Computed values

When InP (F-43m) is measured, the longitudinal speed of sound is 4.99 km/s, the transverse speed of sound is 3.1 km/s and the Debye temperature is 425 K. According to PBEsol, tetragonal InP [P42/mnm] has a polycrystalline longitudinal elastic wave velocity vl of 4.447 km/s, a S-wave velocity of the polycrystalline material of 2.165 km/s and a ΘD (elastic) of 242.0 K.
At the MACE-MPA-0 (machine-learned potential) level, Ba3GaO [Pm-3m] shows a polycrystalline longitudinal elastic wave velocity vl of 3.260 km/s, a S-wave velocity of the polycrystalline material of 1.841 km/s and a ΘD (elastic) of 190.6 K.
At the PET-MAD-S 1.6 (machine-learned potential) level, cubic Mg2Pt6B [Fm-3m] shows a polycrystalline longitudinal elastic wave velocity vl of 4.124 km/s, a S-wave velocity of the polycrystalline material of 2.075 km/s and a ΘD (elastic) of 282.5 K.
According to LDA, Ti4Pt4Si3Ge [P-43m] has a polycrystalline longitudinal elastic wave velocity vl of 5.460 km/s, a S-wave velocity of the polycrystalline material of 2.774 km/s and a ΘD (elastic) of 364.2 K.
At the PBEsol level, triclinic Au2Al2Se3S [P1] shows a polycrystalline longitudinal elastic wave velocity vl of 3.820 km/s, a S-wave velocity of the polycrystalline material of 1.943 km/s and a ΘD (elastic) of 236.1 K.
At the PBEsol level, tetragonal NbWRu6Si4 [I4/mmm] shows a polycrystalline longitudinal elastic wave velocity vl of 6.545 km/s, a S-wave velocity of the polycrystalline material of 3.432 km/s and a ΘD (elastic) of 484.2 K.
At the PBEsol level, monoclinic MgCd2ZnSe4 [Cm] shows a polycrystalline longitudinal elastic wave velocity vl of 3.873 km/s, a S-wave velocity of the polycrystalline material of 1.835 km/s and a ΘD (elastic) of 207.1 K.
At the PBEsol level, Nb2PtPd3 [Pmm2] shows a polycrystalline longitudinal elastic wave velocity vl of 5.346 km/s, a S-wave velocity of the polycrystalline material of 2.751 km/s and a ΘD (elastic) of 369.2 K.
At the PBEsol level, monoclinic Y6AsPS4 [C2/m] shows a polycrystalline longitudinal elastic wave velocity vl of 5.874 km/s, a S-wave velocity of the polycrystalline material of 3.383 km/s and a ΘD (elastic) of 404.1 K.
According to PBEsol, tetragonal NiPd2Sn [P4/mmm] has a polycrystalline longitudinal elastic wave velocity vl of 5.015 km/s, a S-wave velocity of the polycrystalline material of 2.564 km/s and a ΘD (elastic) of 349.2 K.
At the PBEsol level, monoclinic CsRb5Cl2Br4 [C2/m] shows a polycrystalline longitudinal elastic wave velocity vl of 2.660 km/s, a S-wave velocity of the polycrystalline material of 1.454 km/s and a ΘD (elastic) of 141.9 K.
According to PBEsol, tetragonal WMnIrRh [I-4m2] (remark: not the ground state) has a polycrystalline longitudinal elastic wave velocity vl of 5.555 km/s, a S-wave velocity of the polycrystalline material of 3.207 km/s and a ΘD (elastic) of 444.6 K.
According to MACE-MPA-0 (machine-learned potential), cubic ZrWV4 [F-43m] has a polycrystalline longitudinal elastic wave velocity vl of 5.631 km/s, a S-wave velocity of the polycrystalline material of 2.649 km/s and a ΘD (elastic) of 357.5 K.
According to PBEsol, monoclinic MgZn2CdS2Se2 [Pm] has a polycrystalline longitudinal elastic wave velocity vl of 4.541 km/s, a S-wave velocity of the polycrystalline material of 2.236 km/s and a ΘD (elastic) of 263.1 K.
At the PBEsol level, orthorhombic Sc3Ir2Ni [Cmmm] shows a polycrystalline longitudinal elastic wave velocity vl of 4.827 km/s, a S-wave velocity of the polycrystalline material of 2.368 km/s and a ΘD (elastic) of 314.5 K.
At the PBEsol level, HfTi2V6Mn3 [Immm] shows a polycrystalline longitudinal elastic wave velocity vl of 5.820 km/s, a S-wave velocity of the polycrystalline material of 2.640 km/s and a ΘD (elastic) of 374.3 K.